First-principles data

compound, symmetry, system, functional, calculated band gap [eV]
Ag3Te2, "P-421m, No. 113", "(001) slab, 10.2 Å film", HSE, 0.00
AuPd2InSn2, "P-3m1, No. 164", -, HSE, 0.00
ordered In0.8Ga0.2As0.8Sb0.2, "Cm, No. 8", "(010) slab, 6.5 Å film", HISS, 1.08
Sc5Au4In, "P4/mmm, No. 123", "(101) slab, 13.2 Å film", rMS-RPBEl, 0.00
IrPt2, -, "(10-10) film, about 12 Å thick ({211} on the underlying cubic axes), with Ni for the outermost Pt", PBEsol+DMFT, 0.00
La3Pd, -, "(100) film, about 7 Å thick", HSE, 0.00
Ga3AlAs3Sb, R3m, "(11-20) surface, 4.1 Å film", HSE, 2.20
Sr3AgIn, "Cmcm, No. 63", "(001) slab, 5.6 Å film", r²SCAN, 0.00
W2RuSe4, "P-1, No. 2", "(001) slab, 13.4 Å film", GW (G₀W₀@r²SCAN), 1.05
K2SnSeTe, "P21/m, No. 11", -, DD-r²SCANH, 1.61
K2CaSn2S4, "C2/m, No. 12", -, HISS, 1.86
La3Al3Si, Imm2, "(010) surface, 4.4 Å film", HSE12+SOC, 0.00
HfCoGe2, "P4/nmm, No. 129", "(101) slab, 10.4 Å film", HSE, 0.00
Fe3Al2Si, "P63/mmc, No. 194", "(10-10) slab, 4.1 Å film", HSE, 0.00
TaNiTe2, "Pmna, No. 53", "two-dimensional crystal, 1 layer", HSE06+D3(BJ), 0.00
TlI3, "Pnma, No. 62", -, HSE12, 2.90